Computed values

Pt₃CuAl₂ in P3m1, +1.2% biaxial strain in the (0001) plane
functional: rMS-RPBEl
volume: 14.8 Å³ per atom